Compound	Symmetry	Case	Functional	Remark	Result
pre-reaction complex of the gas-phase oxidative addition NiCl2 + SiH2Cl2 → Ni(SiH2Cl)Cl3	-	triplet state	PBE0-D3(BJ)//ωB97X-D3(BJ)	not checked against measurements	enthalpy at 298 K relative to the separated reactants -42.0 kJ/mol
(101) face of alpha-cristobalite SiO2 carrying 4.9 hydroxyls per square nanometre as single silanols	-	Cu atom (in C5HCuF6O2; bonded to 2 O, and to O of the surface) of the adsorbed product of the step O-H* + Cu(hfac)2 → O-Cu(hfac)* + Hhfac, coverage 0.61 × 10¹⁴ cm⁻²	r2SCAN ΔSCF on r2SCAN+rVV10 geometries	its lab check passed, but had no case like this; its calibration, in a metal, may not carry over; the product may have lower forms; less sure, as electrons probably drifted into a level that the hole pulls down; about the mean of a spin-split line; functionals disagree widely; less sure for a transition metal in a compound	core-level Cu 2p3/2 binding energy (from the vacuum level of the adsorbate-free surface, calibrated to one measured line) 939.73 eV
bixbyite Y2O3	-	Y-site Mn, yttrium site having 6 oxygen neighbours, mean distance 2.28 Å, excess of spin-up over spin-down worth 4 μB at charge +2 and 3 μB at charge +1	HISS	the same atoms are lower as another defect	mass-weighted displacement ΔQ between the charge states (+2/+1) 2.85 amu^½ Å; largest displacement of an atom between the charge states (+2/+1) 0.16 Å
amorphous In-Ga-Zn oxide (In:Ga:Zn = 2:1:2)	-	O atom (bonded to 3 In and 1 Zn; 3.77 Å from the defect) at interstitial H (charge +1; as a hydroxyl; nearest metals Zn at 2.5 Å, Zn at 2.6 Å, In at 2.8 Å, In at 2.8 Å and In at 3.2 Å)	HSE06 on r2SCAN geometries	such values missed their lab check; a learned potential made the glass; includes a lasting rearrangement of the glass	quadrupole coupling C_Q of ¹⁷O -2.98 MHz
NbSi2	P6_222, No. 180	Pt at an interstitial site	RPBE on r2SCAN geometries	not checked against measurements	solution energy (against bulk Pt) 2.19 eV
bare AlN(10-10) surface	-	reaction N2H4(g) → NH2* + NH2* (dissociative adsorption; NH2 goes to the Al atom and NH2 to the N atom) at two bonded surface atoms (bare Al and bare N), cell cross-section 1.23 nm² parallel to the surface	transition-state theory on rev-vdW-DF2//r2SCAN+rVV10	r2SCAN+rVV10 missed its lab check on barriers; a lower path may exist; a spin crossing wasn't calculated; one fragment hasn't reached its own site	log10 of the rate constant of crossing the barrier in s⁻¹ (from the adsorbed state, 1100 °C) 11.0; log10 of the rate constant of crossing the barrier in s⁻¹ (from the adsorbed state, 1350 °C) 11.7; log10 of the rate constant of crossing the barrier in s⁻¹ (from the adsorbed state, 1600 °C) 12.2
AlAs:S (F-43m, N_S = 6.8×10²⁰ cm⁻³, 3.12% of As sites)	-	non-SOC calculation, ordered array of neutral impurities, host at its undoped r2SCAN lattice constants	DFT-r2SCAN	not checked against measurements	dopant scattering potential for electrons (rms matrix element times cell volume, between states 1.11 Å⁻¹ apart and 0.00 eV from the band edge) 37 eV Å³
amorphous indium gallium zinc oxide with an atomic ratio of In:Ga:Zn = 2:1:1	-	Zn atom (bonded to 4 O at 1.92 to 2.10 Å), quenched structure 8, no defects	HSE06 on r2SCAN geometries	such values missed their lab check; a learned potential made the glass	quadrupole coupling C_Q of ⁶⁷Zn 27.2 MHz